Calculated properties

## bixbyite In2O3 (space group Ia-3), Er on In's site, on the 24d site with 6 O neighbours at a mean 2.19 Å
hybrid DFT (HSE06) results
distance from the Er atom to its nearest neighbour, O (charge 0): 2.20 Å
displacement of the Er atom from the lattice site (charge 0): 0.01 Å